Computed values

clean β-Si<sub>3</sub>N<sub>4</sub>(10-10) surface, etch step HF(g) → F (on 1 Si) + H (on 1 N), with the surface's N-Si parted (HF splitting its H-F bond, starting over Si and N), 1.32 nm² cell
functional: HSE06-D3(BJ)//r²SCAN+rVV10
remark: not checked against measurements
activation barrier (from the adsorbed state): 0.09 eV
transition-state energy (relative to the separated reactants): -0.54 eV
reverse barrier: 2.08 eV

bare (0001) surface of θ-TaN ending in an Ta layer, ordered monolayer of the amine C12H27N (R-NH2 → RNH2*, R = dodecyl), 3.84 molecules per nm², 2 per cell
functional: BEEF-vdW on rev-vdW-DF2 geometries
remark: this kind of calculation missed its lab check; such changes were mostly too negative
change in work function on coating: -2.52 eV

amorphous-phase Ta<sub>2</sub>O<sub>5</sub>, reaction Ta-O + H2S → Ta-SH + H-O of one molecule with one Ta-O bond, at the bond with the lowest transition state found
functional: PBE0-D3(BJ) on r²SCAN+rVV10 geometries
remark: barely checked against measurements; a learned potential made the glass; probably about 0.2 eV too low, to judge by coupled cluster on molecules; the search is unsure in glasses with a metal; not counting bonds whose product is barely a minimum; the attacked bond doesn't fully break; a higher saddle may lie on the way; includes the molecule's move from another atom, where it may react more easily
activation barrier (from the molecule's lowest state beside the bond): 0.72 eV

SiH2Cl2 adsorbed on Si-terminated Mo3Si(110) precovered with 17.7 Mo per nm², 1.35 nm² cell
functional: optB88-vdW//rev-vdW-DF2
remark: the same calculation in rev-vdW-DF2 missed its lab check on clean surfaces; an adsorbed state may be short-lived; it may split as it lands; it binds differently on the clean surface
change in adsorption energy from the clean surface (positive if weaker): 0.19 eV

c-boron nitride, C at the B position paired with C at the N position, in its lowest form at each charge
functional: hybrid DFT (HSE06)
remark: not checked against measurements
change in formation energy at a hydrostatic volume change of -1.5% (charge 0): 7 meV
change in formation energy at a hydrostatic volume change of +1.5% (charge 0): -7 meV
change in formation energy at -2% biaxial strain in the (001) plane in the most favourable orientation (charge 0): 18 meV
change in formation energy at +2% biaxial strain in the (001) plane in the most favourable orientation (charge 0): -11 meV
change in formation energy at -1% strain under uniaxial stress along [110] in the most favourable orientation (charge 0): 3 meV
change in formation energy at +1% strain under uniaxial stress along [110] in the most favourable orientation (charge 0): -4 meV

dissociation of adsorbed cyclo[CH(O)CHCHCH<sub>2</sub>CHCH] into cyclo[CH(O)CHCHCHCHCH]* and H* on Ir(100)
functional: harmonic transition-state theory on optB88-vdW//rev-vdW-DF2
remark: the same calculation in rev-vdW-DF2 missed its lab check on barriers
log10 of the forward rate constant in s⁻¹ (200 °C): 7.5
log10 of the forward rate constant in s⁻¹ (300 °C): 8.6
log10 of the forward rate constant in s⁻¹ (400 °C): 9.3
log10 of the backward rate constant in s⁻¹ (300 °C, per site at unit coverages): 4.2

single-layer ZrS<sub>2</sub> stacked on polar single-layer Al<sub>2</sub>Se<sub>3</sub> with the α-In<sub>2</sub>Se<sub>3</sub> structure, 1×1 on 1×1 cells, the polar layer strained to fit
functional: r²SCAN+rVV10
remark: not checked against measurements
biaxial strain of the α-In2Se3-type Al2Se3 layer: -1.9 %
magnitude of the electrostatic potential step across a lone α-In2Se3-type Al2Se3 layer on this lattice: 2.004 V
biaxial strain of the ZrS2 layer: 0.00 %

gaseous NbCl5, name: niobium pentachloride
functional: binary-encounter-Bethe (BEB) theory on G0W0 levels//ωB97X-D3(BJ)
remark: not checked against measurements
total electron-impact ionization cross section at 12 eV: 0.206 Å²
total electron-impact ionization cross section at 15 eV: 2.75 Å²
total electron-impact ionization cross section at 20 eV: 8.23 Å²
total electron-impact ionization cross section at 30 eV: 15.1 Å²
total electron-impact ionization cross section at 50 eV: 20.4 Å²
total electron-impact ionization cross section at 70 eV: 21.2 Å²

zinc-blende gallium arsenide in #216, N at the As position paired with Si at the Ga position, charge -1, Cs symmetry, local vibrational mode: the 2nd highest of 5
functional: DFT (r2SCAN)
isotope shift of the harmonic wavenumber (¹⁵N in place of ¹⁴N at the defect's N): -16.9 cm-1

second transition state in the aqueous cleavage of the Zn-O bond of Zn(OH)(H2O)2-OSn(OH)3 (a cluster model of an oxide of In, Ga, Zn or Sn, such as IGZO or ITO) by oxalic acid, 3 further explicit waters, etchant at 1 mol/L, a path on which the metal first binds the new group; at this point: Zn-O forms
functional: B3LYP-D4/C-PCM
magnitude of the imaginary frequency: 39 cm-1
angle between the forming bond and the bond to the leaving group: 70 degrees

F-43m phase of BP with Te-for-P substitution at 6.25% of the P positions (doping level 2.7×10²¹ cm⁻³), periodic array of neutral dopants, at the undoped r2SCAN lattice, no spin-orbit coupling
functional: LAK on r²SCAN geometries
remark: not checked against measurements
Fermi level above the conduction band edge (undoped host with as many electrons in rigid bands): 0.460 eV
density of states at the Fermi level (undoped host with as many electrons in rigid bands): 9.4e+21 per eV per cm³

an O vacancy with added H and F near the interface of monoclinic HfO2(001) on amorphous SiO2, 0.7 Å into the monoclinic HfO2 from interface 1
functional: hybrid DFT (HSE06)
remark: one site in one model
net spin moment (charge state 0): 0.00 μB

monoclinic zirconia in #14, Ga at the Zr position paired with an O vacancy, charge +2, spin 1/2, on the O site with 3 Zr at a mean 2.09 Å, about C1 symmetry, nucleus: Zr with 6 O at 2.02 to 2.20 Å, 2.18 Å from the atom with the most spin
functional: r²SCAN on HSE06 geometries
remark: the isotropic part is numerically unsure by about 3 MHz; the isotropic part lacks core polarization; in a test radical the isotropic part was over 25% off the all-electron value
isotropic ⁹¹Zr hyperfine coupling a: 12.7 MHz

orthorhombic AlLuSi in #63
functional: r²SCAN + SOC
remark: not checked against measurements
ballistic conductance per area (across the (001) plane): 0.367 ×10¹⁵ S/m²
ballistic conductance per area (across the (100) plane): 0.526 ×10¹⁵ S/m²
ballistic conductance per area (across the (010) plane): 0.286 ×10¹⁵ S/m²
ballistic conductance per area (across the (110) plane): 0.499 ×10¹⁵ S/m²
ballistic conductance per area (across the (101) plane): 0.470 ×10¹⁵ S/m²
ballistic conductance per area (across the (011) plane): 0.361 ×10¹⁵ S/m²

gaseous SeCl(SH), name: chloro(sulfanyl)selenium
functional: G0W0@ωB97X-D3(BJ)//ωB97X-D3(BJ)
binding energy of occupied level 7 (counted from the highest, with levels of like energy grouped): 15.3 eV

zinc-blende cadmium telluride in #216, In at the Cd position paired with a Te vacancy, charge -1
functional: DFT (r2SCAN)
remark: the vacancy's electrons may be shared out unevenly
Bader charge of Cd (mean over 2 atoms 2.8 Å from the defect's centre): 0.37 e
Bader charge of Te (one atom 3.7 Å from the defect's centre): -0.63 e
Bader charge of Cd (one atom 3.7 Å from the defect's centre): 0.57 e
Bader charge of Te (mean over 2 atoms 3.8 Å from the defect's centre): -0.63 e
Bader charge of Te (mean over 2 atoms 4.4 Å from the defect's centre): -0.61 e
Bader charge of Te (mean over 2 atoms 4.8 Å from the defect's centre): -0.61 e

bixbyite indium oxide, C at the O position paired with Ti at the In position, in its lowest form at each charge
functional: hybrid DFT (HSE06)
remark: not checked against measurements
lowest principal value of the elastic dipole (positive if it expands the crystal) (charge +1, Fermi level at the valence band top): -7.1 eV
middle principal value of the elastic dipole (positive if it expands the crystal) (charge +1, Fermi level at the valence band top): -2.6 eV
highest principal value of the elastic dipole (positive if it expands the crystal) (charge +1, Fermi level at the valence band top): 0.7 eV

H_i in a-In-Si-O (In:Si = 5:1), 18 sampled sites that can trap electrons, Fermi level at the conduction band minimum
functional: hybrid DFT (HSE06)
remark: a learned potential made the glass; not checked against measurements
share of sites whose stable charge is +1: 100 %

2H-aluminum nitride, Ca at the Al position paired with O at the N position, in its lowest form at each charge
functional: hybrid DFT (HSE06)
remark: not checked against measurements
change in formation energy at a hydrostatic volume change of -1.5% (charge +1, Fermi level at the valence band top): 208 meV
change in formation energy at a hydrostatic volume change of +1.5% (charge +1, Fermi level at the valence band top): -205 meV
change in formation energy at -2% biaxial strain in the (001) plane (charge +1, Fermi level at the valence band top): 302 meV
change in formation energy at +2% biaxial strain in the (001) plane (charge +1, Fermi level at the valence band top): -335 meV
change in formation energy at -1% strain under uniaxial stress along [100] in the most favourable orientation (charge +1, Fermi level at the valence band top): 24 meV
change in formation energy at +1% strain under uniaxial stress along [100] in the most favourable orientation (charge +1, Fermi level at the valence band top): -71 meV

the gas-phase ligand exchange Hf(CH3)3F + Al(CH3)3 → Hf(CH3)4 + Al(CH3)2F
functional: PBE0-D3(BJ)//ωB97X-D3(BJ)
remark: not checked against measurements
reaction enthalpy at 298 K: 39.8 kJ/mol

the reaction Ru(dmbd)(CO)3* → Ru(CH3C(CH)C(CH2)CH3)(CO)3* + H* on Ru(10-15) precovered with 5.9 CO per nm², 1.69 nm² cell, dmbd: 2,3-dimethylbutadiene
functional: rev-vdW-DF2
C-H distance in the transition state (breaking bond): 1.83 Å
magnitude of the transition state's imaginary frequency (rigid slab): 505 cm-1
net Bader charge on the adsorbate in the transition state: -0.87 e
zero-point correction to the forward barrier: -0.16 eV

the aqueous cleavage of the Si-H bond of Si(OSiH3)(SiH3)2-H (a cluster model of silicon's native oxide) by acid hydrolysis with H3O⁺, 3 further explicit waters, etchant at 1 mol/L, direct path with no adduct
functional: PBE0-D3(BJ)/SMD//B3LYP-D4
remark: this method missed its lab check; the change with temperature is unreliable; a structure keeps a stray imaginary mode; probably too high, as the hydronium must stay beside the bond
log10 of the Eyring rate per bond in s⁻¹ (80 °C, 1 mol/L of etchant): -6.6
log10 of the Eyring rate per bond in s⁻¹ (160 °C, 1 mol/L of etchant): -4.9

fourth transition state in the aqueous cleavage of the Mo-O bond of MoO2(OH)-OMoO2OH (a cluster model of MoO3) by H2O2 (keeping its O-O bond), 3 further explicit waters, etchant at 1 mol/L, a path on which the metal first binds the new group; at this point: Mo-O breaks
functional: ωB97M-V/SMD//B3LYP-D4
intrinsic atomic orbital charge on the central Mo: 1.92 e
intrinsic atomic orbital charge on the leaving O: -0.78 e

hydrogen-occupied oxygen vacancy (one H) in a-In-W-Zn-O, metal atomic ratio In:W:Zn = 3:1:2, 12 sampled sites that can trap electrons, Fermi level at the conduction band minimum
functional: hybrid DFT (HSE06)
remark: a learned potential made the glass; not checked against measurements; single trapped electrons weren't searched, and may be lower in hybrids
share of sites whose stable charge is +1: 58 %
share of sites whose stable charge is -1: 42 %